Calculated properties

[r²SCAN+U with independent particles and HSE06's gap] triclinic Na2Ca6Mn8Si15H3O42(BO3) [P1, triclinic], gap: HSE06, wavelength: 589, thickness: 500: absorption coefficient at 589 nm = 0.00 per μm, maximum theoretical power conversion efficiency (PCE) of a solar absorber layer 500 nm thick = 0.0 %, independent-particle electronic dielectric constant = 2.88, Abbe value = 55.3
[r²SCAN with independent particles and HSE06's gap] KTl3Cr2V2Cl10F2 [P1], gap: HSE06, wavelength: 589, thickness: 500: absorption coefficient at 589 nm = 0.00 per μm, maximum theoretical power conversion efficiency (PCE) of a solar absorber layer 500 nm thick = 1.1 %, independent-particle electronic dielectric constant = 3.35, Abbe value = 29.3